First-principles data

Task: estimate the DFT (PBE) result for Al2 Ga3 In5 Sb10 (Pm, No. 6).
Answer: calculated bandgap 0.00 eV

Q: What does HSE06 hybrid DFT give for a (110)-oriented surface of B1 ScN (thickness t = 9.6 Å)?
A: The calculated bandgap is 1.44 eV.
Experimentally, bulk ScN (Fm-3m) has a band gap of 0.9 eV.